Computed values

At the r²SCAN level, a neutral oxygen vacancy (Vac_O) (site 2 of 4) in Al2V2O7 (C2/c) (44-atom cell) shows a total spin magnetic moment of the cell of 10 μB and a largest local magnetic moment (spin contribution) of 1.805 μB.
According to PBEsol, P substituting for S in Be2Zn3SSe4 (I-4m2) (1 in 5) has a total spin magnetic moment of the cell of 0.952 μB and a largest local magnetic moment (spin contribution) of 0.220 μB.